DFT results

ordered Al0.5Ga1.5O3 [R3] (biaxially strained by -2% in the (0001) plane) was studied in PET-OMAD-S (machine-learned potential), where its atomic volume equals 9 A^3/atom.